Computed values

Crystal & System & Method & Thermochemical onset at 0 K [eV] \\
\hline
gas-phase dissociative ionization e⁻ + n-C3F7OCH3 → n-C3F7⁺ + OCH3 + 2 e⁻ & parent molecule: heptafluoropropyl methyl ether & ωB97M-V//ωB97X-D3(BJ) & 13.29 \\